Calculated properties

NbW2Mo4 (I4mm), (110) surface, 11.1 Å film
functional: r2SCAN meta-GGA
mean distance to the nearest neighbour: 2.667 Å
distance between the film's outermost nuclei: 9.091 Å
shortest distance between two atoms: 2.618 Å

rhombohedral barium hexafluoroiridate(IV) (R-3m, No. 166), La_Ba, 1 in 8
functional: PET-OMat-S (machine-learned potential)
substitution energy: -1.52 eV

TaTi3C4 (Cmmm), neutral Ti vacancy (site 1 of 2), 32-atom cell
functional: HISS
density of states within about 0.4 eV of the Fermi level: 0.154 states/eV per atom

tetragonal barium lead calcium telluride BaPb3Ca4Te8 (I4/mmm, No. 139)
functional: DFT (PBEsol)
energy of formation: -1.16 eV/atom

hexagonal Ta2VFe3 intermetallic (P6_3/mmc, No. 194), (10-10) face, 12.6 Å film
functional: r2SCAN meta-GGA
remark: doubtful
work function: 4.37 eV

tetragonal Sr2AuBi intermetallic (P4/mmm, No. 123)
functional: HSE06 hybrid DFT
density of states within about 0.4 eV of the Fermi level: 0.263 states/eV per atom

rhombohedral cadmium aluminum bismuth oxide Cd2AlBiO6 (R3, No. 146), neutral V_Bi, 40-atom cell
functional: r2SCAN meta-GGA
mean outward shift of the defect site's first shell of neighbours: 0.188 Å
largest shift of a host atom: 0.322 Å

cubic HfCoNi4 intermetallic (F-43m, No. 216)
functional: PBEsol+SOC
density of states within about 0.4 eV of the Fermi level: 1.297 states/eV per atom
largest spin moment on one atom: 1.508 μB
largest orbital moment on one atom, in size: 0.134 μB

orthorhombic GeSi8C (Imm2, No. 44), neutral V_Si (site 2 of 8), 50-atom cell
functional: GFN1-xTB (tight binding)
density of states within about 0.4 eV of the Fermi level: 0.139 states/eV per atom

orthorhombic barium nickel silicide BaNi2Si (Pmmn, No. 59)
functional: DFT (PBEsol)
elastic Debye temperature: 252.3 K

orthorhombic CaZn2GaAl intermetallic (Imm2, No. 44)
functional: DFT (PBEsol)
volume: 18.5 Å³/atom

rhombohedral Mg2Hf2Pt3 intermetallic (R-3m, No. 166)
functional: r2SCAN meta-GGA
lattice constant a: 4.601 Å
lattice constant c: 21.66 Å
density: 12.43 g/cm³
mean distance to the nearest neighbour: 2.736 Å
shortest distance between two atoms: 2.715 Å

orthorhombic TaPt intermetallic (Pmma, No. 51), (001) face, 10.0 Å film
functional: r2SCAN meta-GGA
work function: 4.07 eV

cubic vanadium nickel selenide VNi3Se4 (P-43m, No. 215), neutral Ni_V, 32-atom cell, from the pure elements
functional: MACE-MPA-0 (machine-learned potential)
defect formation energy: 1.55 eV

tetragonal magnesium cadmium zinc oxide Mg2CdZnO4 (I-42m, No. 121), (100) face, 9.4 Å film
functional: DFT-LDA
remark: doubtful: it includes the strain energy of another functional's geometry
surface energy: 2.59 J/m2

Ca2SCl2 (R-3m), sheet, 2 layers
functional: DFT-LDA
electron affinity: 3.81 eV

tetragonal lanthanum iridium tin germanide La2Ir4Sn3Ge (P-4m2, No. 115), neutral Sn_Ir (site 1 of 3), 30-atom cell
functional: r²SCAN+SOC
density of states within about 0.4 eV of the Fermi level: 0.536 states/eV per atom

orthorhombic radium strontium cadmium antimonide RaSrCdSb2 (Cmc2_1, No. 36), (110) face, 9.4 Å film
functional: LAK
calculated smallest direct gap: 1.026 eV

trigonal B4P3As (P3m1, No. 156), neutral P_B (site 1 of 4), 32-atom cell, from the pure elements
functional: r2SCAN meta-GGA
remark: doubtful
defect formation energy: 3.53 eV

monoclinic potassium hexabromotellurate (P2_1/c, No. 14), S_Br (site 2 of 3), 1 in 24
functional: vdW-DF-cx
net spin moment of the cell: 1 μB
largest spin moment on one atom: 0.260 μB

tetragonal BeSiSb2 (I-42d, No. 122), Al_Si, 1 in 8
functional: HSE06 hybrid DFT
calculated widest gap near the Fermi level: 0.841 eV
calculated gap between filled and empty levels: 0.000 eV

monoclinic Y3Sc2 intermetallic (C2/c, No. 15), (001) face, 4.1 Å film
functional: HSE06 hybrid DFT
remark: doubtful: it includes the strain energy of another functional's geometry
surface energy: 1.20 J/m2

W3Ag (Pm-3m), Nb substituting for W, 1 in 24
functional: DFT (PBEsol)
density of states within about 0.4 eV of the Fermi level: 0.615 states/eV per atom

monoclinic V2OH4 (C2/m, No. 12)
functional: r2SCAN meta-GGA
mean distance from H to its 2 nearest neighbours: 1.821 Å